Q: What does r²SCAN on HSE06 geometries give for interstitial Al in alpha-Al2O3 (space group R-3c) (charge -2, spin 1/2, about C3 symmetry, nucleus: O with 3 Al at 1.75 to 1.80 Å, 2.96 Å from the atom with the most spin, mean of 3 alike) (remark: the state is in doubt; the sign means little, as η is near 1)?
A: The ¹⁷O quadrupole coupling constant is -3.37 MHz.

Q: What does RPBE//rev-vdW-DF2 give for cyclo[CH2CH2CH2CH2CH2] adsorbed on Al-terminated Al3Ti(110) (remark: the same calculation in rev-vdW-DF2 missed its lab check)?
A: The ΔE_ads (negative for stable adsorption) is 0.16 eV and the energy of formation from CH₄(g) and H₂(g) is 4.26 eV.

Task: estimate the r²SCAN result for S_O in monoclinic hafnium oxide (3-fold Hf-coordinated O site, mean distance 2.08 Å, total magnetic moment 1 μB for q = +1 and 0 μB for q = 0) (remark: it has rearranged away from the named sites; one charge is never the lowest (negative U); the host also self-traps holes; such barriers missed their lab check, and real ones can be far lower).
Answer: classical activation energy for hole capture at charge 0, from the CC diagram 0.00 eV and Marcus barrier for valence-band hole capture by the 0 charge state 0.01 eV

Task: estimate the transition-state theory with Eckart tunneling on ωB97M-V//ωB97X-D3(BJ) result for the gas-phase oxidative addition NiCl2 + Si2H6 → Ni(SiH3)2Cl2 (remark: this method missed its lab check on rates; spin-contaminated; part of the path wasn't followed, so the barrier may be higher; needs a change of spin, so may be far slower; may be far slower at low pressure; a path in another spin may be far faster).
Answer: decadic logarithm of the fraction of reactive collisions for the singlet pathway in the infinite-pressure limit at 100 °C -8.2, decadic logarithm of the fraction of reactive collisions for the singlet pathway in the infinite-pressure limit at 200 °C -7.5, decadic logarithm of the fraction of reactive collisions for the singlet pathway in the infinite-pressure limit at 300 °C -7.0 and decadic logarithm of the fraction of reactive collisions for the singlet pathway in the infinite-pressure limit at 400 °C -6.6

Q: What does GGA-PBEsol give for Sr-doped ferroelectric ZrO₂ (Pca21, 6.25% cation substitution, 3.12% of O sites vacant for charge compensation) with dopants filling adjacent (001) cation planes one after another (Zr₃₀Sr₂O₆₂ cell at its equilibrium lattice parameters) (remark: not checked against measurements)?
A: The BH is 197 GPa and the arithmetic mean of the Voigt and Reuss shear moduli is 85 GPa.

Task: estimate the LDA result for polar orthorhombic (Pca21) Hf0.5Zr0.5O2 with Ge on 6.25% of the cation sites (clamped to the polar phase's (111) plane at -2% biaxial strain, in its own lowest orientation, one quasi-random Hf15Zr15Ge2O64 cell) (remark: not checked against measurements).
Answer: ΔE vs. polar Pca21 film 0.0 meV per formula unit

Task: estimate the PBEsol ΔSCF on r²SCAN+rVV10 geometries result for an Al atom (bonded to 2 H and N, and to O of the surface) of intact adsorbed AlH3(NMe3) on Ru(0001)-(2×2) with 0.25 ML of O in hcp sites (coverage 0.99 × 10¹⁴ cm⁻²) (remark: its lab check passed, but had no case like this; its calibration, in a metal, may not carry over; at best metastable, as a reacted form is lower).
Answer: Al 2p3/2 BE (vs. EF, one-point calibration to experiment) 72.81 eV

Task: estimate the transition-state theory with Eckart tunneling on ωB97M-V//ωB97X-D3(BJ) result for the gas-phase protolysis Rh(acac)(cod) + HCl → Rh(cod)Cl + Hacac (Hacac: acetylacetone (enol), acac: acetylacetonate, cod: 1,5-cyclooctadiene) (remark: this method missed its lab check on rates).
Answer: log10 per-collision reaction probability (HPL, 100 °C) -7.2, log10 per-collision reaction probability (HPL, 200 °C) -6.6, log10 per-collision reaction probability (HPL, 300 °C) -6.1 and log10 per-collision reaction probability (HPL, 400 °C) -5.8